First-principles data

compound & space group & system & functional & remark & result \\
\hline
N_O in a-InGaZnO$_{4}$ (cooling rate 270 K/ps) & - & E$_{F}$ = E$_{CBM}$, μ referenced to ½N$_{2}$ and ½O$_{2}$ & r2SCAN & a learned potential made the glass; not checked against measurements, and a related check on crystals missed; a single hole may be bound too weakly & formation energy standard deviation among defect sites, charge 0 0.18 eV \\
RuAl & Pm-3m & free-standing 2.95 nm thick (110) film, 14 atomic layers, with 7.9 F atoms/nm² adsorbed in an ordered layer on the top face & r2SCAN & magnetic here, unlike the bulk, perhaps spuriously; functionals differ widely on its moments & largest local magnetic moment on any atom 0.34 Bohr magnetons; minimum local magnetic moment (negative if antiparallel to the largest) -0.02 Bohr magnetons; sum of local magnetic moments per 29-atom cell 0.40 Bohr magnetons \\